Calculated properties

Formula & Space group & Case & Functional & Remark & Result \\
\hline
β-Si$_{3}$N$_{4}$ & P6$_{3}$/m, no. 176 & O-O pair ($\mathrm{O_{i}}$–$\mathrm{O_{i}}$), charge -1, spin 1/2, about C1 symmetry, nucleus: N with 1 N at 1.36 Å and 2 Si at 1.73 to 1.75 Å, 1.36 Å from the atom with the most spin & r2SCAN on HSE06 geometries & in a test radical the isotropic part was over 25% off the all-electron value & ¹⁴N isotropic hyperfine coupling constant 0.82 MHz; ¹⁴N anisotropic hyperfine constant b (A∥ = a + 2b) 4.74 MHz \\
wurtzite GaN & P63mc & B on Ga's site, charge +1, spin 1/2, about C3v symmetry, nucleus: N with 4 Ga at 1.94 to 1.95 Å, 2.98 Å from the atom with the most spin, mean of 3 alike & DD-PBE0 on HSE06 geometries & - & ¹⁴N isotropic hyperfine coupling constant 3.76 MHz; ¹⁴N anisotropic hyperfine constant b (A∥ = a + 2b) 2.61 MHz; e²Qq/h (¹⁴N) 0.22 MHz; Voronoi spin population of the atom 0.045 electrons \\
sinoite (Si$_{2}$N$_{2}$O) & - & Si monovacancy (VSi), charge -1, spin 1/2, about C1 symmetry, nucleus: N with 2 Si at 1.71 Å, with the most spin & PBEsol on HSE06 geometries & this charge is never the stable one & ¹⁴N isotropic hyperfine coupling constant 20.9 MHz; ¹⁴N anisotropic hyperfine constant b (A∥ = a + 2b) 31.7 MHz; e²Qq/h (¹⁴N) 4.15 MHz; Voronoi spin population of the atom 0.697 electrons \\
wurtzite AlN & P63mc & N on Al's site, charge -3, spin 1/2, about C1 symmetry, nucleus: N with 1 N at 1.34 Å and 2 Al at 1.81 Å, 1.34 Å from the atom with the most spin & HSE & - & ¹⁴N isotropic hyperfine coupling constant 12.8 MHz; ¹⁴N anisotropic hyperfine constant b (A∥ = a + 2b) 21.0 MHz; e²Qq/h (¹⁴N) -3.78 MHz; EFG asymmetry parameter η 0.61; Voronoi spin population of the atom 0.404 electrons; net s-electron spin within the atom's projector augmented-wave sphere 0.009 electrons \\